Simulation summary

When Ga₃Ta₂Zn [R3̄m] is calculated with PET-MAD-S 1.6 (machine-learned potential), the elastic constant C44 is 90.91 GPa, the Poisson's ratio (Hill average) is 0.255, the longitudinal speed of sound in a polycrystal is 4.986 km/s, the transverse speed of sound in a polycrystal is 2.857 km/s and the elastic Debye temperature is 383.2 K.
When ordered Ga₀.₅Al₀.₅N [P4̄m2] (under biaxial strain of +1.6% in the (001) plane, other dimensions fixed) is calculated with HSE, the theoretical band gap is 3.9 eV.